DFT results

LAK on r²SCAN geometries predicts that an O atom (neighbours Ga at 1.84 Å (which has 4 O), Zn at 1.96 Å (4 O), In at 2.04 Å (4 O); 2.08 Å from the defect) at an O vacancy (charge +1; the missing O was bonded to 2 In and 1 Ga; nearest metals In at 2.0 Å, In at 2.2 Å, Ga at 2.8 Å, Zn at 3.8 Å and Zn at 4.0 Å) in a-InGaZnO₄ (low density, 5.53 g/cc) (remark: a learned potential made the glass; this form is never the stable one in HSE06) has a local s spin magnetization inside the PAW sphere of 0.005 electrons and a p component of the local spin magnetization in the PAW sphere of 0.050 electrons.